Calculated properties

Rb2GeSi3O9 [P63/m, hexagonal], free holes | r2SCAN+SOC | Seebeck coefficient at 600 K and a carrier concentration of 1e+18 cm⁻³ 768 uV/K | Seebeck coefficient at 600 K and a carrier concentration of 1e+19 cm⁻³ 570 uV/K | Seebeck coefficient at 600 K and a carrier concentration of 1e+20 cm⁻³ 372 uV/K | Seebeck coefficient at 600 K and a carrier concentration of 1e+21 cm⁻³ 177 uV/K
Bi3NbO7 [C2221], electrons | r2SCAN+SOC | Seebeck coefficient at 600 K and a carrier concentration of 1e+18 cm⁻³ -649 uV/K | Seebeck coefficient at 600 K and a carrier concentration of 1e+19 cm⁻³ -452 uV/K | Seebeck coefficient at 600 K and a carrier concentration of 1e+20 cm⁻³ -268 uV/K | Seebeck coefficient at 600 K and a carrier concentration of 1e+21 cm⁻³ -120 uV/K
cadmium(II) oxide (CdO) [F-43m, cubic], free holes | HSE06+SOC | Seebeck coefficient at 600 K and a carrier concentration of 1e+18 cm⁻³ 755 uV/K | Seebeck coefficient at 600 K and a carrier concentration of 1e+19 cm⁻³ 557 uV/K | Seebeck coefficient at 600 K and a carrier concentration of 1e+20 cm⁻³ 360 uV/K | Seebeck coefficient at 600 K and a carrier concentration of 1e+21 cm⁻³ 173 uV/K
Ba4ZrTi3O12 [R-3m, rhombohedral], free holes | HSE06+SOC | Seebeck coefficient at 600 K and a carrier concentration of 1e+18 cm⁻³ 736 uV/K | Seebeck coefficient at 600 K and a carrier concentration of 1e+19 cm⁻³ 538 uV/K | Seebeck coefficient at 600 K and a carrier concentration of 1e+20 cm⁻³ 342 uV/K | Seebeck coefficient at 600 K and a carrier concentration of 1e+21 cm⁻³ 164 uV/K
barium divanadate (Ba2V2O7) [P-1, triclinic], free holes | HSE06+SOC (remark: The holes are so heavy that they may hop rather than move in bands, which the calculation assumes) | Seebeck coefficient at 600 K and a carrier concentration of 1e+18 cm⁻³ 777 uV/K | Seebeck coefficient at 600 K and a carrier concentration of 1e+19 cm⁻³ 579 uV/K | Seebeck coefficient at 600 K and a carrier concentration of 1e+20 cm⁻³ 380 uV/K | Seebeck coefficient at 600 K and a carrier concentration of 1e+21 cm⁻³ 182 uV/K
Cu3PSe2S2 [Pmn21], holes | HSE06+SOC | Seebeck coefficient at 600 K and a carrier concentration of 1e+18 cm⁻³ 628 uV/K | Seebeck coefficient at 600 K and a carrier concentration of 1e+19 cm⁻³ 431 uV/K | Seebeck coefficient at 600 K and a carrier concentration of 1e+20 cm⁻³ 244 uV/K | Seebeck coefficient at 600 K and a carrier concentration of 1e+21 cm⁻³ 102 uV/K
CdZnGe2P4 [I-4, tetragonal], free holes | r2SCAN+SOC | Seebeck coefficient at 600 K and a carrier concentration of 1e+18 cm⁻³ 630 uV/K | Seebeck coefficient at 600 K and a carrier concentration of 1e+19 cm⁻³ 433 uV/K | Seebeck coefficient at 600 K and a carrier concentration of 1e+20 cm⁻³ 245 uV/K | Seebeck coefficient at 600 K and a carrier concentration of 1e+21 cm⁻³ 94 uV/K
K2MgCl4 [I4/mmm, tetragonal], free carriers (electrons) | HSE06+SOC | Seebeck coefficient at 600 K and a carrier concentration of 1e+18 cm⁻³ -468 uV/K | Seebeck coefficient at 600 K and a carrier concentration of 1e+19 cm⁻³ -274 uV/K | Seebeck coefficient at 600 K and a carrier concentration of 1e+20 cm⁻³ -107 uV/K
C4H7InO5 [Cmcm, orthorhombic], free holes | HSE06+SOC | Seebeck coefficient at 600 K and a carrier concentration of 1e+18 cm⁻³ 709 uV/K | Seebeck coefficient at 600 K and a carrier concentration of 1e+19 cm⁻³ 511 uV/K | Seebeck coefficient at 600 K and a carrier concentration of 1e+20 cm⁻³ 314 uV/K | Seebeck coefficient at 600 K and a carrier concentration of 1e+21 cm⁻³ 128 uV/K
AgTeSe3 [C2/m], electrons | r2SCAN+SOC (remark: The undoped crystal's own electrons and holes change the coefficient by 10 μV/K or more up to 10²⁰ per cm³ at 300 K, up to 10²⁰ at 600 K and up to 10²⁰ at 900 K, and the second set's often at heavier doping and lower temperature too. Those values hang on the overlap, and on giving electrons and holes the same relaxation time. r2SCAN can close a real gap. HSE06 gives these bands a gap of 0.16 eV) | Seebeck coefficient at 600 K and a carrier concentration of 1e+18 cm⁻³ -35 uV/K | Seebeck coefficient at 600 K and a carrier concentration of 1e+19 cm⁻³ -39 uV/K | Seebeck coefficient at 600 K and a carrier concentration of 1e+20 cm⁻³ -66 uV/K | Seebeck coefficient at 600 K and a carrier concentration of 1e+21 cm⁻³ -40 uV/K
FeSi-type osmium monosilicide [P213, cubic], free holes | r2SCAN+SOC (remark: The undoped crystal's own electrons and holes change the coefficient by 10 μV/K or more up to 10¹⁸ per cm³ at 300 K, up to 10²⁰ at 600 K and up to 10²⁰ at 900 K, and the second set's often at heavier doping and lower temperature too. Those values hang on the gap, and on giving electrons and holes the same relaxation time. HSE06 gives these bands a gap of 0.77 eV) | Seebeck coefficient at 600 K and a carrier concentration of 1e+18 cm⁻³ 67 uV/K | Seebeck coefficient at 600 K and a carrier concentration of 1e+19 cm⁻³ 126 uV/K | Seebeck coefficient at 600 K and a carrier concentration of 1e+20 cm⁻³ 250 uV/K | Seebeck coefficient at 600 K and a carrier concentration of 1e+21 cm⁻³ 106 uV/K
NaCl-type holmium monobismuthide, free holes | hybrid DFT (HSE06) | Seebeck coefficient at 600 K and a carrier concentration of 1e+18 cm⁻³ -10 uV/K | Seebeck coefficient at 600 K and a carrier concentration of 1e+19 cm⁻³ -10 uV/K | Seebeck coefficient at 600 K and a carrier concentration of 1e+20 cm⁻³ -8 uV/K | Seebeck coefficient at 600 K and a carrier concentration of 1e+21 cm⁻³ 9 uV/K
ScNbCo2Bi2 [Pmn21, orthorhombic], free carriers (electrons) | HSE06+SOC | Seebeck coefficient at 600 K and a carrier concentration of 1e+18 cm⁻³ -706 uV/K | Seebeck coefficient at 600 K and a carrier concentration of 1e+19 cm⁻³ -508 uV/K | Seebeck coefficient at 600 K and a carrier concentration of 1e+20 cm⁻³ -311 uV/K | Seebeck coefficient at 600 K and a carrier concentration of 1e+21 cm⁻³ -130 uV/K
BaNiN3 [C2/m], holes | r2SCAN+SOC (remark: The undoped crystal's own electrons and holes change the coefficient by 10 μV/K or more up to 10¹⁹ per cm³ at 600 K and up to 10²⁰ at 900 K, and the second set's often at heavier doping and lower temperature too. Those values, of which some even have their sign reversed, hang on the gap, and on giving electrons and holes the same relaxation time. r2SCAN usually makes a gap too narrow. HSE06 gives these bands a gap of 1.66 eV; The holes are so heavy that they may hop rather than move in bands, which the calculation assumes) | Seebeck coefficient at 600 K and a carrier concentration of 1e+18 cm⁻³ -52 uV/K | Seebeck coefficient at 600 K and a carrier concentration of 1e+19 cm⁻³ 293 uV/K | Seebeck coefficient at 600 K and a carrier concentration of 1e+20 cm⁻³ 404 uV/K | Seebeck coefficient at 600 K and a carrier concentration of 1e+21 cm⁻³ 207 uV/K
Sr3ZnSb2O9 [P-3m1, trigonal], free carriers (electrons) | HSE06+SOC | Seebeck coefficient at 600 K and a carrier concentration of 1e+18 cm⁻³ -404 uV/K | Seebeck coefficient at 600 K and a carrier concentration of 1e+19 cm⁻³ -214 uV/K | Seebeck coefficient at 600 K and a carrier concentration of 1e+20 cm⁻³ -70 uV/K
Ca2AgSi3 [Fmmm, orthorhombic], free holes | HSE06+SOC | Seebeck coefficient at 600 K and a carrier concentration of 1e+18 cm⁻³ -6 uV/K | Seebeck coefficient at 600 K and a carrier concentration of 1e+19 cm⁻³ -6 uV/K | Seebeck coefficient at 600 K and a carrier concentration of 1e+20 cm⁻³ -6 uV/K | Seebeck coefficient at 600 K and a carrier concentration of 1e+21 cm⁻³ -4 uV/K
TaRhSn [F-43m, cubic], free carriers (electrons) | r2SCAN+SOC (remark: The undoped crystal's own electrons and holes change the coefficient by 10 μV/K or more up to 10¹⁸ per cm³ at 900 K, and the second set's often at heavier doping and lower temperature too. Those values hang on the gap, and on giving electrons and holes the same relaxation time. HSE06 gives these bands a gap of 1.45 eV) | Seebeck coefficient at 600 K and a carrier concentration of 1e+18 cm⁻³ -552 uV/K | Seebeck coefficient at 600 K and a carrier concentration of 1e+19 cm⁻³ -355 uV/K | Seebeck coefficient at 600 K and a carrier concentration of 1e+20 cm⁻³ -172 uV/K | Seebeck coefficient at 600 K and a carrier concentration of 1e+21 cm⁻³ -64 uV/K
ZnSnAs2 [P-4m2], electrons | HSE06+SOC | Seebeck coefficient at 600 K and a carrier concentration of 1e+18 cm⁻³ -328 uV/K | Seebeck coefficient at 600 K and a carrier concentration of 1e+19 cm⁻³ -188 uV/K | Seebeck coefficient at 600 K and a carrier concentration of 1e+20 cm⁻³ -80 uV/K
Ca4BiAsO [I4mm], holes | r2SCAN+SOC | Seebeck coefficient at 600 K and a carrier concentration of 1e+18 cm⁻³ 493 uV/K | Seebeck coefficient at 600 K and a carrier concentration of 1e+19 cm⁻³ 299 uV/K | Seebeck coefficient at 600 K and a carrier concentration of 1e+20 cm⁻³ 133 uV/K | Seebeck coefficient at 600 K and a carrier concentration of 1e+21 cm⁻³ 57 uV/K
lanthanum orthotellurate (La2TeO6) [P212121, orthorhombic], free holes | r2SCAN+SOC (remark: The holes are so heavy that they may hop rather than move in bands, which the calculation assumes) | Seebeck coefficient at 600 K and a carrier concentration of 1e+18 cm⁻³ 802 uV/K | Seebeck coefficient at 600 K and a carrier concentration of 1e+19 cm⁻³ 604 uV/K | Seebeck coefficient at 600 K and a carrier concentration of 1e+20 cm⁻³ 405 uV/K | Seebeck coefficient at 600 K and a carrier concentration of 1e+21 cm⁻³ 204 uV/K
hexagonal gallium monosulfide, free carriers (electrons) | r2SCAN+SOC | Seebeck coefficient at 600 K and a carrier concentration of 1e+18 cm⁻³ -682 uV/K | Seebeck coefficient at 600 K and a carrier concentration of 1e+19 cm⁻³ -483 uV/K | Seebeck coefficient at 600 K and a carrier concentration of 1e+20 cm⁻³ -286 uV/K | Seebeck coefficient at 600 K and a carrier concentration of 1e+21 cm⁻³ -102 uV/K
Tl2HgGeTe4 [I-42m, tetragonal], free holes | r2SCAN+SOC (remark: The undoped crystal's own electrons and holes change the coefficient by 10 μV/K or more up to 10¹⁹ per cm³ at 300 K, up to 10²⁰ at 600 K and up to 10²⁰ at 900 K, and the second set's often at heavier doping and lower temperature too. Those values, of which some even have their sign reversed, hang on the gap, and on giving electrons and holes the same relaxation time. r2SCAN usually makes a gap too narrow. HSE06 gives these bands a gap of 0.32 eV) | Seebeck coefficient at 600 K and a carrier concentration of 1e+18 cm⁻³ -128 uV/K | Seebeck coefficient at 600 K and a carrier concentration of 1e+19 cm⁻³ -34 uV/K | Seebeck coefficient at 600 K and a carrier concentration of 1e+20 cm⁻³ 133 uV/K | Seebeck coefficient at 600 K and a carrier concentration of 1e+21 cm⁻³ 77 uV/K
2H-CuInO2 [P63/mmc], holes | HSE06+SOC | Seebeck coefficient at 600 K and a carrier concentration of 1e+18 cm⁻³ 830 uV/K | Seebeck coefficient at 600 K and a carrier concentration of 1e+19 cm⁻³ 632 uV/K | Seebeck coefficient at 600 K and a carrier concentration of 1e+20 cm⁻³ 434 uV/K | Seebeck coefficient at 600 K and a carrier concentration of 1e+21 cm⁻³ 237 uV/K
4H-zinc(II) sulfide [P63mc, hexagonal], free carriers (electrons) | r2SCAN+SOC | Seebeck coefficient at 600 K and a carrier concentration of 1e+20 cm⁻³ -61 uV/K